* Br5Hg2K (No. 11): r2SCAN+rVV10 distance between the nearest mercury and bromine atoms 2.46 Å, distance between the nearest potassium and bromine atoms 3.46 Å